Calculated properties

1. α-cristobalite SiO2(101) with 4.9 single silanols per nm², band of the C-C stretch of CH3 bonded to C (the lower in wavenumber of 2 such; 3 modes per cell) at the reacting site after the step O-H* + Hf(OiPr)4 → O-Hf(OiPr)3* + iPrOH, 1.6 nm² cell: r2SCAN+rVV10 (remark: not checked against measurements; the product may have lower forms) per-cell infrared absorption intensity for light polarized normal to the surface 16 km/mol